Calculated properties

The point defect Va_N^{0} (site 3 of 4) in alpha-silicon nitride (calculated in a cell of 28 atoms) was studied in DFT-LDA (remark: doubtful), where its net spin magnetic moment per cell equals 0.499 Bohr magnetons and its maximum atom-resolved spin moment equals 0.036 Bohr magnetons.

The point defect H_i^{0} in monoclinic Mg6CdZnO8 (P2/m) (calculated in a cell of 32 atoms) was studied in r2SCAN meta-GGA, where its net spin magnetic moment per cell equals 0.907 Bohr magnetons and its maximum atom-resolved spin moment equals 0.165 Bohr magnetons.

Within DFT (PBEsol), the point defect Va_Ge^{0} (site 2 of 2) in monoclinic GeSi2N4 (Pm) (calculated in a cell of 28 atoms) is found to have a net spin magnetic moment per cell of 3.995 Bohr magnetons and a maximum atom-resolved spin moment of 0.636 Bohr magnetons.

The point defect Al_Sn in vacancy-ordered double perovskite cesium hexachlorostannate (1/4 substitution) was studied in r2SCAN meta-GGA, where its net spin magnetic moment per cell equals 1 Bohr magnetons and its maximum atom-resolved spin moment equals 0.117 Bohr magnetons.